DFT results

V_O with added F near the a-Al₂O₃/a-InGaZnO₄ interface, in the amorphous InGaZnO₄, 2.5 Å away from interface 2 | HISS (remark: one site in one model; a nearby site is lower; a lower state of another sort isn't counted; a lower structure may be missing; not checked against measurements) | reaction energy for defect passivation using F₂ molecules as source or sink of atoms, Fermi level at the middle of the amorphous InGaZnO₄ band gap (exothermic negative): -3.26 eV | passivation energy relative to HF less 1/2 H₂, EF at midgap of amorphous InGaZnO₄ (negative if exothermic): -0.22 eV
V_O with added F near the a-SiO₂/a-InGaZnO₄ interface, in the amorphous InGaZnO₄, 2.2 Å away from interface 1 | HSE06 (remark: one site in one model; a lower structure may be missing; not checked against measurements) | reaction energy for defect passivation using F₂ molecules as source or sink of atoms, Fermi level at the middle of the amorphous InGaZnO₄ band gap (exothermic negative): -3.31 eV | passivation energy relative to HF less 1/2 H₂, EF at midgap of amorphous InGaZnO₄ (negative if exothermic): -0.41 eV
Si dangling bond (backed by three O) with added F near the interface of nitrided SiO2 on Si(001), in the amorphous SiO₂, 5.9 Å away from interface 1 | HISS (remark: one site in one model; the site was built around H, so may be tight; a lower structure may be missing; not checked against measurements) | passivation energy relative to F₂ molecules (negative if exothermic) with the Fermi level at Si midgap: -6.18 eV | energy change on passivation by HF, giving off 1/2 H₂, with the Fermi level at the centre of the silicon band gap (negative if energy is released): -3.14 eV
O vacancy decorated with 2 F atoms near the amorphous HfO₂/amorphous In₂O₃ interface, in the amorphous In₂O₃, 6.5 Å away from interface 1 | HSE06 (remark: one site in one model; a lower structure may be missing; not checked against measurements) | reaction energy for defect passivation using F₂ molecules as source or sink of atoms, Fermi level at the middle of the amorphous In₂O₃ band gap (exothermic negative): -4.96 eV | energy change on passivating with 2 HF and liberating H₂ (negative if exothermic), EF at mid-gap of amorphous In₂O₃: 0.85 eV
O vacancy decorated with 2 F atoms near the amorphous Al₂O₃/amorphous InGaZn₄O₇ interface, in the amorphous InGaZn₄O₇, 6.4 Å away from interface 1 | HSE06 (remark: one site in one model; a lower structure may be missing; not checked against measurements) | reaction energy for defect passivation using F₂ molecules as source or sink of atoms, Fermi level at the middle of the amorphous InGaZn₄O₇ band gap (exothermic negative): -5.73 eV | energy change on passivating with 2 HF and liberating H₂ (negative if exothermic), EF at mid-gap of amorphous InGaZn₄O₇: 0.08 eV